| formula | case | theory | remark | adsorption energy for molecular (undissociated) adsorption, negative if favorable [eV] |
|---|---|---|---|---|
| amorphous HfO2 with 6.7 OH per nm² | Hf(NO3)4 adsorbed, 1.19 nm² cell | optB88-vdW//r2SCAN+rVV10 | not checked against measurements; a lower, reacted state exists; one patch of a glass that a learned potential made | -2.38 |
| amorphous Si3N4 with surface densities of 4.3 NH2 and 4.3 NH per nm² | methoxo(methyl)bis(methylcyclopentadienyl)hafnium adsorbed on a full inhibitor layer of acetic acid (bound by AcOH + NH2* → C2H3O2* + NH3; 4.3 per nm²), slab cell with a surface area of 1.16 nm² | rev-vdW-DF2//r2SCAN+rVV10 | not checked against measurements; one patch of a glass that a learned potential made; the slab has a lower form | -0.74 |
| bare Cu(111) | HfCl4 adsorbed on a full inhibitor layer of (dimethylamino)dimethyl(octyl)silane (bound by SiMe2(nOct)(NMe2) → SiC12H28N* + ½ H2; 1.3 per nm²), 1.48 nm² cell | rev-vdW-DF2//r2SCAN+rVV10 | not checked against measurements | -0.38 |
| amorphous SiO2 film surface with an areal OH density of 4.1/nm² | H2 adsorbed on a full inhibitor layer of (diethylamino)trimethylsilane (bound by SiMe3(NEt2) + H* → SiC3H9* + C4H11N; 2.8 per nm²), slab cell with a surface area of 1.45 nm² | ωB97M-V//r2SCAN+rVV10 | r2SCAN+rVV10 missed its lab check on layers' densities and losses; one patch of a glass that a learned potential made; the slab has a lower form | -0.04 |
| bare W(110) | MoOF4 adsorbed on a full inhibitor layer of acetic acid (bound by AcOH → C2H3O2* + ½ H2; 7.4 per nm²), 1.48 nm² cell | r2SCAN+rVV10 | not checked against measurements; the adsorbed precursor is ionized, so this holds only at about one per cell | -1.50 |
| bare (100) face of TiN | diethyl sulfide adsorbed, slab cell with a surface area of 1.16 nm² | optB88-vdW//r2SCAN+rVV10 | not checked against measurements | -1.06 |
| amorphous Al2O3 film surface with an areal OH density of 7.2/nm² | MoO2Cl2 adsorbed on a full inhibitor layer of butyltrihydroxysilane (bound by Si(nBu)(OH)3 + OH* → SiC4H11O3* + H2O; 3.6 per nm²), slab cell with a surface area of 1.11 nm² | HSE06-D3(BJ)//r2SCAN+rVV10 | not checked against measurements; includes a rearrangement of the surface; one patch of a glass that a learned potential made; the slab has a lower form | -0.76 |
| Co native oxide surface model: wurtzite CoO(0001), 5.7 OH/nm², all bridging | MoCl5 adsorbed on a full inhibitor layer of acetic acid (bound by AcOH + OH* → C2H3O2* + H2O; 5.7 per nm²), slab cell with a surface area of 1.40 nm² | optB88-vdW//r2SCAN+rVV10 | not checked against measurements; its electronic state is in doubt; the adsorbed precursor is ionized, so this holds only at about one per cell; this method nearly closes the oxide's gap | -1.11 |
| hydroxylated m-ZrO2(-111) with 4.5 bridging OH/nm² | tetrakis(dimethylamido)hafnium adsorbed on a full inhibitor layer of acetylacetone (enol) (bound by Hacac + OH* → C5H7O2* + H2O; 3.0 per nm²), slab cell with a surface area of 1.33 nm² | optB88-vdW//r2SCAN+rVV10 | not checked against measurements | -0.79 |
| (2×1)-reconstructed Si(100) with each dimer capped by one NH2 and one H (NH2 groups all on the same side of the row) | (dimethylamino)trimethylsilane adsorbed, slab cell with a surface area of 1.18 nm² | optB88-vdW//r2SCAN+rVV10 | not checked against measurements | -0.69 |
| (2×1)-reconstructed Si0.5Ge0.5(100) with each dimer atom capped by one H | HfCl4 adsorbed, slab cell with a surface area of 1.22 nm² | ωB97M-V//r2SCAN+rVV10 | not checked against measurements; one random arrangement of the alloy | -0.63 |
| amorphous Si2N2O (1.7 NH2/nm², 3.4 OH/nm², 3.4 NH/nm²) | HfCl4 adsorbed, slab cell with a surface area of 1.18 nm² | HSE06-D3(BJ)//r2SCAN+rVV10 | not checked against measurements; includes a surface proton's move; one patch of a glass that a learned potential made; the slab has a lower form | -2.07 |
| bare Mo(110) | N,N-dimethylaniline adsorbed, 1.12 nm² cell | rev-vdW-DF2//r2SCAN+rVV10 | this method missed its lab check on desorption | -3.22 |
| Ru(0001) (clean surface) | RuO4 adsorbed on a full inhibitor layer of hexafluoroacetylacetone (enol) (bound by Hhfac → C5HO2F6* + ½ H2; 2.5 per nm²), less one molecule per cell,, slab cell with a surface area of 1.57 nm² | rev-vdW-DF2//r2SCAN+rVV10 | not checked against measurements | -4.00 |